1. Mg6Ga2N (Fm-3m), (111) surface, 19.8 Å film: r2SCAN+D3(BJ)+SOC (remark: doubtful: it includes the strain energy of another functional's geometry) surface formation energy 0.95 J m⁻²
2. Hf2Zr3N4 (P-3m1), (10-11) surface, 10.9 Å film: r2SCAN meta-GGA surface formation energy 2.21 J m⁻²
3. IrGaAl4 (I41/amd), (010) slab, t_film = 8.4 Å: r2SCAN meta-GGA surface formation energy 1.44 J m⁻²
4. LuB2C (Pbam), (010) surface, 13.5 Å film: DFT (PBEsol) surface formation energy 3.35 J m⁻²
5. CaPd3Au2 (R-3m), (0001) slab, t_film = 7.0 Å: DFT (PBEsol) surface formation energy 1.18 J m⁻²
6. Mg2Ti4CN (P-3m1), (11-20) slab, t_film = 7.6 Å: DFT (PBEsol) surface formation energy 2.13 J m⁻²
7. Be2ZnTe3 (Cc), (010) slab, t_film = 12.2 Å: DFT-LDA (remark: doubtful: it includes the strain energy of another functional's geometry) surface formation energy 0.61 J m⁻²
8. Hf2ZrC2N (P-3m1), (11-20) slab, t_film = 9.8 Å: GAM (remark: doubtful: it includes the strain energy of another functional's geometry) surface formation energy 3.08 J m⁻²
9. V4W5 (C2/m), (010) slab, t_film = 8.6 Å: DFT (PBEsol) surface formation energy 3.28 J m⁻²
10. RaAg2SnSe4 (I222), (001) slab, t_film = 8.5 Å: BEEF-vdW (remark: doubtful: it includes the strain energy of another functional's geometry) surface formation energy 0.25 J m⁻²
11. pyrite palladium diselenide, (010) slab, t_film = 15.0 Å: optB88-vdW (remark: doubtful: it includes the strain energy of another functional's geometry) surface formation energy 0.32 J m⁻²
12. Rb2CdZn2O4 (C2/m), (110) surface, 9.8 Å film: r2SCAN meta-GGA (remark: doubtful: the reference from which the result counts may be unsound) surface formation energy 0.55 J m⁻²
13. Mn3C2 (R-3c), (0001) surface, 4.4 Å film: DFT (PBEsol) surface formation energy 2.88 J m⁻²
14. BaGa4 (I4/mmm), (100) slab, t_film = 13.6 Å: HSE06 hybrid DFT (remark: doubtful: it includes the strain energy of another functional's geometry) surface formation energy 0.73 J m⁻²
15. AgCuAl (I4mm), (100) slab, t_film = 6.3 Å: MACE-MPA-0 (machine-learned potential) surface formation energy 1.16 J m⁻²
16. Sc2ZrN2 (R-3m), (11-20) slab, t_film = 6.4 Å: r2SCAN+SOC (remark: doubtful: it includes the strain energy of another functional's geometry) surface formation energy 2.16 J m⁻²